DFT results

Sc4NbGe3 (I4/mcm), (301) surface
functional: LDA
surface energy: 1.80 J/m²

KNaLa4Ge2Te3 (No. 156)
functional: PBEsol
shear modulus: 17 GPa
Young's modulus: 44 GPa

Na3Mo3Sb2As (No. 11)
functional: HSEsol
theoretical least direct gap: 0.41 eV
density: 5.59 g/cm³
energy above competing phases: 41 meV/atom

SrLu5Al5SiO18 (No. 4)
functional: r²SCAN
formation energy: -3.50 eV per atom

HgZn2Be2S5 (No. 13), P_{S} defect
functional: r2SCAN+rVV10, against HSE06's band edges
defect's deepest level, from the nearer band edge: 1.21 eV
defect's donor level, below the conduction-band bottom: 1.88 eV
defect's acceptor level, above the valence-band top: 1.21 eV
defect's classical barrier to capture: 0.85 eV
peak energy of the acceptor's emission: 1.30 eV

BiCu3Al4O12 (No. 204), neutral V_{O} defect
functional: r²SCAN
change of the net moment by a vacancy: 2 μB

Ge4Se7F2 (No. 5)
functional: HSE06
theoretical band gap: 2.03 eV

Mg3CdS4 (No. 215)
functional: r²SCAN
volume: 23.3 Å³ per atom